First-principles data

With r2SCAN-D4//ωB97X-D3(BJ), we obtain for gaseous Ni(HCOO)(acac) (acac: acetylacetonate) (remark: the singlet is spin-contaminated, so the true gap may be twice this; a ground state's spin is unsure) an E(singlet) − E(triplet) of -10.7 kJ mol⁻¹.